Within r²SCAN+rVV10, substitutional As on the S site in freestanding GaS monolayer is found to have a most stable charge with Fermi level in mid gap of -1 e.
Within transition-state theory on ωB97M-V//r²SCAN+rVV10, (dimethylamino)trimethylsilane adsorbed on noncrystalline SiO2 with a surface Si-CH3 concentration of 4.1 per nm² (cell footprint 1.45 nm², gas pressure set to 10 Pa) (remark: not checked against measurements; one patch of a glass that a learned potential made; the slab may have a lower form) is found to have a log10 of the equilibrium fractional coverage by the intact molecule, ignoring reactions (250 °C) of -7.3.
Within r²SCAN with half a core hole, the O atom (of those within 4 Å) whose 1s level changes most at an O vacancy (charge +2) in low-density a-InGaZnO4 model with ρ = 4.75 g·cm⁻³ (remark: such values missed their lab check; a learned potential made the glass; some sites include a lasting rearrangement of the glass) is found to have an onset of the O K-edge absorption (where the cross-section reaches 0.25 Mb, with 1 eV broadening, calibrated to ZnO's measured peak, mean over 15 sites) of 531.59 eV, an onset of the O K-edge absorption (where the cross-section reaches 0.25 Mb, with 1 eV broadening, calibrated to ZnO's measured peak, lowest of 15 sites) of 529.96 eV, an onset of the O K-edge absorption (where the cross-section reaches 0.25 Mb, with 1 eV broadening, calibrated to ZnO's measured peak, highest of 15 sites) of 532.50 eV, a scatter (1σ) of the onset of the O K-edge absorption (over 15 sites) of 0.70 eV, a centroid of the O K-edge absorption (over 528 to 548 eV, with 1 eV broadening, calibrated to ZnO's measured peak, mean over 15 sites) of 538.76 eV and a centroid of the O K-edge absorption (over 528 to 548 eV, with 1 eV broadening, calibrated to ZnO's measured peak, lowest of 15 sites) of 538.13 eV.
Within rev-vdW-DF2, SiCl3 adsorbed on the (10-12) facet of NbSi2 with Si as the terminating layer (remark: this method missed its lab check) is found to have a formation energy (against HCl(g), SiH4(g) and H2(g)) of -3.30 eV.
Within transition-state theory on r²SCAN+rVV10, the reaction RuO4 → RuO4* (in which the surface's Si-N bond parts) at a full inhibitor layer of trichloro(propyl)silane (bound by Si(nPr)Cl3 + H* → SiC3H7Cl2* + HCl; 2.6 per nm²) on amorphous Si3N4 with 4.3 NH2 and 4.3 NH per nm² (1.16 nm² cell, gas at 10 Pa) (remark: not checked against measurements; from a constrained structure, not a true saddle; its edge-sharing tetrahedra may be unusually reactive; its electronic state is in doubt; one patch of a glass that a learned potential made; the final products' energy is unknown; the slab has a lower form; with estimated vibrations) is found to have a log10 of the net rate per site in s⁻¹, ignoring competing reactions (150 °C) of -42.9, a log10 of the net rate per site in s⁻¹, ignoring competing reactions (250 °C) of -34.5 and a log10 of the net rate per site in s⁻¹, ignoring competing reactions (350 °C) of -28.8.
gaseous RuH (name: ruthenium monohydride) was studied in binary-encounter-Bethe (BEB) theory on Hartree-Fock orbitals with an ωB97M-V threshold (remark: not checked against measurements; its ionization threshold is unsure; Hartree-Fock's electronic state may differ from DFT's), where its electron-impact ionization rate coefficient (Maxwellian electrons, kT = 2 eV) equals 4.7e-16 m³/s, its electron-impact ionization rate coefficient (Maxwellian electrons, kT = 3 eV) equals 2.9e-15 m³/s, its electron-impact ionization rate coefficient (Maxwellian electrons, kT = 5 eV) equals 1.5e-14 m³/s and its electron-impact ionization rate coefficient (Maxwellian electrons, kT = 10 eV) equals 6e-14 m³/s.
Within B2GP-PLYP-D3(BJ)//ωB97X-D3(BJ), gaseous GeMe3I (name: iodotrimethylgermane) (remark: not checked against measurements) is found to have a vertical ionization energy of 8.96 eV, an adiabatic ionization energy of 8.65 eV and an adiabatic electron affinity (the anion is in loosely held pieces) of 0.06 eV.
an O vacancy with added 2 F near the interface of amorphous Al2O3 on amorphous InGaZn4O7 (0.2 Å into the amorphous Al2O3 from interface 1) was studied in DFT-HSE06 (remark: one site in one model; a nearby site is lower; a lower state of another sort isn't counted; not checked against measurements), where its binding energy (positive if bound) relative to 2 free F atoms (charge +1 before and after) equals 7.86 eV.
Within r²SCAN+rVV10, a Mo adatom on Au(100) (remark: this method missed its lab check on metal adatoms; functionals disagree on its spin; one such structure, met by chance) is found to have an adsorption energy from the free atom, once it has entered or rearranged the surface of -3.845 eV.
Within DFT-r2SCAN, a Zn atom (neighbours O at 1.96, 1.97, 1.97 and 1.98 Å; nearest metal In at 2.94 Å; 2.2 Å from the defect) at an O vacancy (charge +2; the missing O was bonded to 2 In and 1 Zn; nearest metals In at 2.1 Å, Zn at 2.2 Å, In at 2.3 Å, Zn at 2.9 Å and In at 2.9 Å) in amorphous In-Zn-O with In:Zn = 1:1 (remark: not checked against measurements; a learned potential made the glass; without the cell's charged background, about 0.2 eV higher per unit of positive charge; with the core hole its sign may differ) is found to have an initial-state Zn 1s binding-energy shift (relative to its element's mean in the defect-free film) of 0.33 eV and an initial-state Zn 1s binding-energy shift (relative to the same atom without the defect) of 0.58 eV.
Within RPBE//rev-vdW-DF2, adsorbed N(CH3)2 on the Si/Ti-terminated (0001) surface of Ti5Si3 (1.44 nm² surface supercell) (remark: not checked against measurements; the surface itself rearranges; a forced packing, past saturation; its magnetic state may differ from rev-vdW-DF2's) is found to have a mean formation energy per adsorbate (6.9 per nm², against CH4(g), NH3(g) and H2(g)) of 3.52 eV.
An ordered monolayer of the thiol C4H10S (R-SH → RS* + ½ H2, R = butyl) on W(110) (clean surface) (areal density 4.72 nm⁻², 1-molecule supercell) was studied in BEEF-vdW on rev-vdW-DF2 geometries (remark: this kind of calculation missed its lab check; such changes were mostly too negative), where its change in work function on coating equals -1.89 eV.
w-AlN ((0001) thin film, +2% epitaxial strain, lowest unconstrained path found for ferroelectric switching of 48 f.u.) was studied in r²SCAN+rVV10 (remark: not checked against measurements), where its switching barrier equals 86.8 meV per formula unit.
Within B2GP-PLYP-D3(BJ)//ωB97X-D3(BJ), the gas-phase electron-impact dissociative ionization AsO2F + e⁻ → O⁺ + AsOF + 2e⁻ (remark: not checked against measurements) is found to have a thermochemical threshold energy at 0 K of 16.24 eV.
An O atom (bonded to 1 In and 3 Zn at 1.95 to 2.09 Å) in amorphous In-Zn-O with In:Zn = 1:3 (defect-free, melt-quenched sample 2) was studied in HSE06 on r²SCAN geometries (remark: such values missed their lab check; a learned potential made the glass), where its quadrupole coupling C_Q of ¹⁷O equals -1.93 MHz.
wurtzite AlN containing 8.33 at.% indium relative to total cations ((0001) film, εxx = εyy = 0%, single SQS cell (Al44In4N48), single ferroelectric domain) was studied in DFT-PBEsol (remark: not checked against measurements), where its elastic constant C11 equals 358 GPa, its elastic constant C12 equals 133 GPa, its elastic constant C13 equals 105 GPa, its elastic constant C33 equals 345 GPa and its elastic constant C44 equals 103 GPa.
Within ωB97M-V//ωB97X-D3(BJ), the gas-phase dissociation Mo(NtBu)2(NMe2) → Mo(NtBu)(NMe2) + NtBu (remark: not checked against measurements) is found to have a bond dissociation energy at 0 K of 4.71 eV.
Within rev-vdW-DF2, the (213) surface of Al3Ti (space group I4/mmm) (outer planes as cut: Al/Ti/Al/Al at depths of 0.0/0.4/0.7/1.1 Å, axes: 3.8 × 3.8 × 8.6 Å) (remark: not checked against measurements) is found to have a work function of 4.3 eV.
interstitial H in amorphous Ga-Zn oxide (Ga:Zn = 1:2) (charge +1, as a hydroxyl whose O is bonded to Ga at 1.85 Å, Zn at 1.87 Å, with the next O 1.78 Å from H) was studied in DFT-r2SCAN (remark: a learned potential made the glass; this method's wavenumbers just missed their lab check), where its harmonic O-H stretch wavenumber equals 3280 cm-1, its O-H bond length equals 0.987 Å and its Bader charge of H equals 0.64 e.
Within DD-PBE0 on HSE06 geometries, a defect pair of N substituting for O and a Ga vacancy (N_O–V_Ga) in beta-Ga2O3 (space group C2/m, no. 12) (charge +3, spin 1/2, on the Ga site with 4 O at a mean 1.84 Å and the O site with 3 Ga at a mean 1.91 Å, about Cs symmetry, nucleus: Ga with 5 O at 1.89 to 2.03 Å, 3.27 Å from the atom with the most spin, mean of 2 alike) (remark: the isotropic part lacks core polarization) is found to have an isotropic ⁶⁹Ga hyperfine coupling a of 5.56 MHz and an axial ⁶⁹Ga hyperfine coupling b (A∥ = a + 2b) of 1.32 MHz.
Dissolved Ru in TiN (space group Fm-3m) (rich limits set by the pure elements or spontaneous vacancies, ignoring other compounds) was studied in RPBE on r²SCAN geometries (remark: the same calculation in r2SCAN missed its lab check), where its equilibrium activation energy of diffusion by Ti vacancies, from its most stable site (Ti-rich) equals 4.75 eV, its equilibrium activation energy of diffusion by N vacancies, from its most stable site (Ti-rich) equals 3.81 eV, its equilibrium activation energy of diffusion by Ti vacancies, from its most stable site (N-rich) equals 2.99 eV and its equilibrium activation energy of diffusion by N vacancies, from its most stable site (N-rich) equals 9.10 eV.
Within harmonic transition-state theory on optB88-vdW//rev-vdW-DF2, the elementary step CoI* → Co* + I* on Co/Si-terminated CoSi(100) (remark: the same calculation in rev-vdW-DF2 missed its lab check on barriers) is found to have a log10 of the forward rate constant in s⁻¹ (200 °C) of 4.0, a log10 of the forward rate constant in s⁻¹ (300 °C) of 5.4, a log10 of the forward rate constant in s⁻¹ (400 °C) of 6.5 and a log10 of the backward rate constant in s⁻¹ (300 °C, per site at unit coverages) of 11.9.
Within transition-state theory on HSE06-D3(BJ)//r²SCAN+rVV10 with a ωB97M-V cluster correction, the etch step (*Si)2(*SiH)SiH + HCl(g) → (*Si)2SiHCl + *SiH2 (HCl breaking the Si-Si dimer bond; biaxially strained by +2%) on Si(100)-(2×1), with one H on each dimer atom (1.23 nm² cell) (remark: r2SCAN+rVV10 missed its lab check on barriers) is found to have a log10 of the rate of crossing the barrier in s⁻¹ (from the gas at 1 Torr, per free site, 25 °C) of -19.9, a log10 of the rate of crossing the barrier in s⁻¹ (from the gas at 1 Torr, per free site, 250 °C) of -10.0, a log10 of the rate of crossing the barrier in s⁻¹ (from the gas at 1 Torr, per free site, 600 °C) of -4.6 and a log10 of the rate constant of crossing the barrier in s⁻¹ (from the adsorbed state, 25 °C) of -13.8.
Within r²SCAN+rVV10, a polar o-phase (Pca21) Hf0.5Zr0.5O2 (101) film with 4 layers of metal ions and vacuum on both sides (c as the polar axis, Hf layers alternating with Zr layers, 37 Å² surface cell with 3 H2O added to each side and 1 H⁺ removed from the positive side and placed on the negative side) (remark: not checked against measurements) is found to have a surface energy (mean of both faces, relative to the crystal and free H2O at 0 K) of -0.1 J/m², an energy relative to the bulk monoclinic (P21/c) phase and free H2O at 0 K of -22.3 meV per cation, an energy of the crystal that it was cut from relative to the bulk monoclinic (P21/c) phase of 38.7 meV per cation and an energy change from the bare film (per cell, taking up H2O, negative if favorable) of -10.013 eV.
Within scalar-relativistic ωB97M-V, an isolated Al⁰–Hg⁰ atom pair (head-on approach along the lowest potential curve found, at the stated c.m. energy) (remark: not checked against measurements) is found to have a distance of closest approach (at 1 eV) of 2.110 Å, a distance of closest approach (at 3 eV) of 1.898 Å, a distance of closest approach (at 10 eV) of 1.618 Å, a distance of closest approach (at 30 eV) of 1.345 Å, a distance of closest approach (at 100 eV) of 1.060 Å and a distance of closest approach (at 300 eV) of 0.815 Å.
Within rev-vdW-DF2, SiHI adspecies on the Si termination of tetragonal WSi2(112) (remark: this method missed its lab check) is found to have a formation energy (against SiH4(g), HI(g) and H2(g)) of -1.63 eV.
Within optB88-vdW//r²SCAN+rVV10, MoO2Cl2 adsorbed on a full inhibitor layer of acetylacetone (enol) (bound by Hacac → C5H7O2* + ½ H2; 3.3 per nm²) on bare (110) face of molybdenum (1.54 nm² surface unit cell) (remark: not checked against measurements; the adsorbed precursor is ionized, so this holds only at about one per cell) is found to have a molecular adsorption energy (negative if bound) of -0.83 eV.
Within LAK ΔSCF on r²SCAN geometries, a Ga atom (neighbours O at 1.88, 1.90, 1.98 and 2.01 Å; H at 1.67 Å; nearest metal Ga at 2.95 Å; 1.67 Å from the defect) at an O vacancy holding one H (charge -1; as H on metal; the missing O was bonded to 1 In and 3 Ga; nearest metals Ga at 1.5 Å, Ga at 2.1 Å, Ga at 2.1 Å, In at 2.3 Å and In at 3.5 Å) in amorphous In-Ga-O with In:Ga = 1:5 (remark: not checked against measurements; a learned potential made the glass; metals trap two of the electrons, and in HSE06 such forms are almost never as stable as charge +1; without the cell's charged background, about 0.2 eV higher per unit of positive charge) is found to have a core-level Ga 2p binding-energy shift (relative to its element's mean in the defect-free film) of -0.37 eV.
Within rev-vdW-DF2, SiH4 adsorbed on Ru(0001) precovered with 11.8 O per nm² (1.02 nm² cell) (remark: it may split as it lands) is found to have a longest Si-H bond length within the adsorbate of 1.50 Å.
Within PBE0-D3(BJ)//ωB97X-D3(BJ), the gas-phase dissociation LiMe → Li + CH3 (remark: not checked against measurements) is found to have a bond dissociation energy at 0 K of 1.84 eV.
gaseous Sn(NEt2)4 was studied in PBE0-D3(BJ), where its dipole moment equals 0.48 D, its HOMO energy equals -5.66 eV, its calculated HOMO-LUMO gap equals 5.44 eV, its zero-point energy equals 1459.1 kJ/mol, its standard entropy at 298 K equals 787 J/(mol K) and its harmonic wavenumber of the strongest infrared band equals 3122 cm-1.
Within DFT-HSE06, B at an interstitial site (B_i) in HfO2 (space group Pca21, no. 29) is found to have a distance from the B atom to its nearest neighbour, O (charge +3) of 1.44 Å, a distance from the B atom to its nearest neighbour, O (charge +1) of 1.44 Å and a distance from the B atom to its nearest neighbour, O (charge -1) of 1.49 Å.